Calculated properties

According to PBEsol (partly with r2SCAN force constants) + T-matrix, a B atom occupying an In lattice site in InAs (indium monoarsenide) (neutral charge state) (remark: not checked against measurements; the host's gap nearly or wholly closes in this functional) has a lowest resonant phonon-scattering frequency (sharp or broad, from the scattering phase shifts) of 2.5 THz.
At the r2SCAN + T-matrix level, Au on Zn's site in ZnInGaO4 (space group R3m) (ordered model, charge +1) (remark: not checked against measurements; the defect's scattering is probably a little low; a charged defect's resonance can depend on the cell's size; the real, disordered material conducts heat much less well) shows a lowest resonant phonon-scattering frequency (sharp or broad, from the scattering phase shifts) of 2.1 THz.
At the HSE06 (partly with r2SCAN force constants) + T-matrix level, a Co interstitial defect in 3C-carborundum (defect charge +1, spin magnetic moment 2 μB) (remark: not checked against measurements; the defect's scattering is probably a little low; a charged defect's resonance can depend on the cell's size; leaves out scattering by the defect's spin or reorientation; from a small supercell, whose images affect the defect strongly) shows a lowest resonant phonon-scattering frequency (sharp or broad, from the scattering phase shifts) of 4.4 THz.